{"compound": "iridium (Ir)", "space_group": "No. 225", "system": "substitutional Mn-Mn pair on Ir sites, 108-site supercell, 4.72 Å apart, on lattice sites 4.72 Å apart, sharing 2 host neighbours, antiparallel moments", "method": "r²SCAN", "relaxation volume change ΔV_rel on pairing [Å^3]": 0.0, "greatest distance moved by a host atom [Å]": 0.01, "q_Bader(Mn) [e]": 0.99, "nearest Mn–Ir separation [Å]": 2.71, "offset Δr(Mn) from the lattice site [Å]": 0.00}
{"compound": "copper (Cu)", "space_group": "No. 225", "system": "substitutional-interstitial Ni-N pair (Ni on the Cu site), 108-site supercell, 4.04 Å apart, sharing 1 host neighbour, N beside 6 Cu", "method": "r²SCAN", "relaxation volume change ΔV_rel on pairing [Å^3]": -0.1, "greatest distance moved by a host atom [Å]": 0.13, "q_Bader(Ni) [e]": -0.06, "nearest Ni–Cu separation [Å]": 2.46, "offset Δr(Ni) from the lattice site [Å]": 0.04, "q_Bader(N) [e]": -1.20}
{"compound": "nickel monosilicide (NiSi)", "space_group": "No. 62", "system": "Al_Si–N_Ni pair with N off-center, MnP type structure, 96-site supercell, 1.89 Å apart, on lattice sites 2.31 Å apart, sharing 1 host neighbour, N beside 2 Si and 1 Ni", "method": "r²SCAN", "relaxation volume change ΔV_rel on pairing [Å^3]": 0.0, "greatest distance moved by a host atom [Å]": 0.47, "q_Bader(Al) [e]": 2.04, "nearest Al–Ni separation [Å]": 2.37, "offset Δr(Al) from the lattice site [Å]": 0.15, "q_Bader(N) [e]": -2.18}
{"compound": "elemental ruthenium (Ru)", "space_group": "No. 194", "system": "Cl-F pair (both atoms off-center substitutionals on Ru sites), 96-site supercell, 4.37 Å apart, on lattice sites 4.27 Å apart, sharing no host neighbours, Cl beside 3 Ru, F beside 3 Ru", "method": "r²SCAN", "relaxation volume change ΔV_rel on pairing [Å^3]": 0.7, "greatest distance moved by a host atom [Å]": 0.10, "q_Bader(Cl) [e]": -0.46, "nearest Cl–Ru separation [Å]": 2.26, "offset Δr(Cl) from the lattice site [Å]": 0.64, "q_Bader(F) [e]": -0.68}